AlN(000-1) with a TaB overlayer by r²SCAN with HSE06 band edges (remark: this method failed its lab check) -> electron barrier 1.88 eV, hole barrier 3.73 eV
Si(001) with a Lu3Si5 overlayer, with interfacial Ag by r²SCAN with HSE06 band edges (remark: this method failed its lab check) -> electron barrier 0.03 eV, hole barrier 1.09 eV
AlP(001) with a Bi overlayer by r²SCAN with HSE06 band edges (remark: this method failed a lab check: a barrier's change between two contacts on one III–V crystal; this method failed a lab check: a barrier's change between two nitrides or other such compounds on Si or Ge) -> electron barrier 0.49 eV, hole barrier 1.76 eV
Si(110) with a Lu3Si5 overlayer, with interfacial Ge by r²SCAN with HSE06 band edges (remark: this method failed its lab check) -> electron barrier 0.74 eV, hole barrier 0.38 eV
GaN(000-1) with an YPt2 overlayer by r²SCAN with HSE06 band edges (remark: this method failed its lab check) -> electron barrier 0.07 eV, hole barrier 3.08 eV
ZnSe(001) with a NiSi overlayer by r²SCAN with HSE06 band edges (remark: this method failed a lab check: a barrier's change between two contacts on one III–V crystal; this method failed a lab check: a barrier's change between two nitrides or other such compounds on Si or Ge) -> electron barrier 0.68 eV, hole barrier 1.61 eV
InP(001) with an ErSb overlayer by r²SCAN with HSE06 band edges (remark: this method failed a lab check: a barrier's change between two contacts on one III–V crystal; this method failed a lab check: a barrier's change between two nitrides or other such compounds on Si or Ge; 4f levels left out) -> electron barrier 0.32 eV, hole barrier 1.02 eV
InGaP2(110) with a Mo5Si3 overlayer by r²SCAN with HSE06 band edges (remark: this method failed its lab check) -> electron barrier 0.57 eV, hole barrier 1.17 eV